When the initial uptake of tetrakis(dimethylamido)hafnium after the inhibitor acetylacetone (enol) (100 Pa; a full layer wherever it stays) on bare Ru(0001) versus amorphous HfO2 with 6.7 OH per nm² (precursor at 10 Pa) is calculated with transition-state theory on rev-vdW-DF2//r²SCAN+rVV10 (no better than guessing on published processes) (remark: this method missed its lab check on sticking probabilities; first steps on ideal surfaces, not a film's selectivity; one patch of a glass that a learned potential made; the limits are for a further step that takes 1 s or no time; this approach missed its lab check on selectivity; uptake on HfO2 may be too low), the log10 uptake-rate ratio, Ru(0001) over HfO2, at 150 °C (lower bound) is 9.1, the log10 uptake-rate ratio, Ru(0001) over HfO2, at 250 °C (lower bound) is 7.3, the log10(uptake rate on Ru(0001) / uptake rate on HfO2) at 150 °C, upper limit is 15.3 and the log10(uptake rate on Ru(0001) / uptake rate on HfO2) at 250 °C, upper limit is 15.1.